First-principles data

## Sc$_{3}$BiSe$_{6}$ in R$\bar{3}$
hybrid DFT (HSE06) results
V/N: 27.0 Å3/atom

## Be$_{8}$BC$_{3}$ in Pm$\bar{3}$m
DFT (r2SCAN) results
shear modulus G: 193 GPa
Young's modulus of elasticity: 432 GPa

## Hf3TiO8 in I-42m
DFT (r2SCAN) results
remark: without LO-TO splitting
highest Γ-point phonon frequency: 755 cm^-1

## Au$_{5}$Ag$_{3}$S$_{4}$ in R$\bar{3}$m, temperature: 300
Boltzmann equation in the hybrid HSE06 results
average frequency-normalised phonon broadening at 300 K at the HSE06 level: 11.9 %

## YI$_{2}$ in I4/mmm
r2SCAN, with independent particles results
193 nm k value of the film: 1.62
film RI at 193 nm: 2.10

## CrPdLiO$_{4}$ in P4$_{1}$22, gap: HSE06, wavelength: 589, thickness: 200
r2SCAN+U with independent particles and HSE06's gap results
spread in the absorption edge across light polarizations: 0.09 eV
α(589 nm): 0.00 per μm
theoretical maximum solar cell efficiency for a film 200 nm thick: 5.0 %
independent-particle electronic dielectric constant: 5.76

## BeGeN$_{2}$ in Pna2$_{1}$
r2SCAN, harmonic results
r2SCAN frequency of the lowest optical mode at Γ (negative values denote imaginary frequencies): 183 cm^-1
r2SCAN maximum zone-center phonon frequency without the nonanalytic correction: 823 cm^-1
DFT (r2SCAN) frequency of the lowest-lying period-doubling lattice mode (imaginary taken as negative): 139 cm^-1
r2SCAN most negative phonon frequency (0 if no imaginary modes): 0 cm^-1
phonon cutoff frequency from r2SCAN: 933 cm^-1
r²SCAN mean phonon frequency: 545 cm^-1

## Ca6Ta7N14 in R-3, wavelength: 555, thickness: 200
DFT (PBEsol) results
a*: -8
colour coordinate b*: -7
C* (CIE L*C*h): 11
planar-surface α$_{s}$: 57 %
luminous transmittance in daylight (200 nm film): 3 %
energy width of the hyperbolic regime: 0.23 eV

## In$_{2}$Zr in I4$_{1}$/amd
DFT (r2SCAN) results
ρ(300 K) for 8 nm × 8 nm wire from r2SCAN: 48.1 micro-ohm cm

## Be7B3 in Im-3m
DFT (r2SCAN) results
V/N: 7.6 Å3/atom

## Rh$_{3}$Mg$_{2}$Sb in R$\bar{3}$m
DFT (PBEsol) results
magnetization M: 0.00 μB/atom

## OsSc$_{4}$Cl$_{4}$ in C2/c
r2SCAN+rVV10 results
E$_{form}$: -1.74 eV per atom

## TaDyPbSrO$_{6}$ in P2$_{1}$/c, temperature: 300
DFT (r2SCAN) results
max. principal κ$_{L}$ (300 K, BTE, r2SCAN): 1.47 W/(m K)
Tr(κ$_{L}$)/3 of the isotopically pure material at 300 K (BTE, r2SCAN functional): 1.40 W/(m K)
fractional four-phonon contribution to the inverse lifetime of heat-carrying phonons at 300 K from Boltzmann transport theory at the r2SCAN level: 11.4 %
phonon mean free path at 50% cumulative lattice thermal conductivity at 300 K (BTE, r2SCAN): 14.7 nm
lattice thermal conductivity along the a axis at 300 K from the Boltzmann transport equation with r2SCAN: 1.37 W/(m K)
κ$_{L}$ along b at 300 K (r2SCAN, phonon BTE): 1.40 W/(m K)

## Ta$_{2}$CuO$_{6}$ in P2$_{1}$/c
r2SCAN+U results
remark: without LO-TO splitting
highest Γ-point phonon frequency: 899 cm^-1

## BeSiAs$_{2}$ in P$\bar{4}$m2, temperature: 300
Boltzmann equation in r2SCAN results
r²SCAN-calculated mean κ$_{ph}$ at 300 K: 157.3 W/(m K)
lattice thermal conductivity along the least conductive direction at 300 K (BTE, r2SCAN): 125.36 W/(m K)
κ$_{L}$,max/κ$_{L}$,min at 300 K (r2SCAN, BTE): 1.38
mean relative phonon linewidth at 300 K (BTE, r2SCAN): 0.25 %
fractional contribution of intermode tunnelling to κ$_{ph}$ at T = 300 K from the phonon Boltzmann equation in r2SCAN: 0.04 %

## Mg$_{3}$As$_{2}$I$_{12}$ in P2/m
hybrid DFT (HSE06) results
E$_{form}$: -0.71 eV per atom

## SnONH in Pnma
HSE06+D3 results
E$_{form}$: -0.79 eV per atom

## Sn$_{4}$Tl$_{3}$CsS$_{6}$(20$\bar{1}$) slab in P2$_{1}$
r2SCAN+rVV10 results
γ$_{surf}$: 0.32 J/m2

## Al$_{2}$AuLi(331) slab in Fm$\bar{3}$m
DFT (r2SCAN) results
remark: perhaps lowered by a distortion
γ$_{surf}$: 0.57 J/m2

## Tc$_{5}$Si$_{3}$ in P6$_{3}$/mcm, spin-orbit: if heavy
anisotropic Eliashberg theory in r2SCAN results
anisotropic Eliashberg T$_{c}$ (r2SCAN, with any spin-orbit correction): 1.5 K

## GaZn$_{2}$HgCu$_{3}$SiTe$_{8}$ in P2
Boltzmann equation in r2SCAN results
direction-averaged lattice contribution to the thermal conductivity at 300 K from Boltzmann transport theory at the r2SCAN level: 2.55 W/(m K)
lattice thermal conductivity along the least conductive direction at 300 K (BTE, r2SCAN): 2.07 W/(m K)
κ$_{L}$,max/κ$_{L}$,min at 300 K (r2SCAN, BTE): 1.37
mean relative phonon linewidth at 300 K (BTE, r2SCAN): 1.73 %
fractional contribution of intermode tunnelling to κ$_{ph}$ at T = 300 K from the phonon Boltzmann equation in r2SCAN: 4.39 %

## Cs2MnZrTa2O6F6 in C2/m
r2SCAN+U+rVV10 results
bulk elastic modulus: 70 GPa

## CuCsO$_{2}$ in Cmcm, temperature: 600, bands: hse06, carriers: holes, doping: 19
strained cells' stresses (r2SCAN+U) results
longitudinal elastic constant c$_{l}$ (input to AMSET): 52 GPa

## AlLi$_{2}$B$_{2}$ in R$\bar{3}$m, spin-orbit: if heavy
DFT (r2SCAN) results
logarithmic moment ω$_{log}$ of the Eliashberg spectral function at the r2SCAN level, after any spin-orbit correction: 28.0 meV
London magnetic penetration depth of the defect-free crystal (r2SCAN plus any SOC correction): 35 nm
ξ$_{0}$ (clean limit, r2SCAN + any SOC correction): 81 nm
superconducting gap variation across the Fermi surface (r2SCAN, SOC-corrected where applicable): 211 %
λ$_{ep}$⟨(ħω)²⟩ in r²SCAN, including any correction for spin–orbit coupling: 1756 meV²